GGA-PBEsol gives CsK2Br3 (Immm) (at 2 GPa) (remark: without LO-TO splitting) a highest Γ-point phonon frequency of 144 cm-1. vdW-DF3-opt1 gives ZrTe2 (R-3m) a lowest Γ-point phonon frequency excluding acoustic modes (imaginary reported as negative) of 98.04 cm-1. WC predicts that CdMg4S2Te3 (Cm) has a me* of 0.18 mₑ. r²SCAN gives Y6Si3TeS2 (C2/m) an E_f of -1.5 eV atom⁻¹.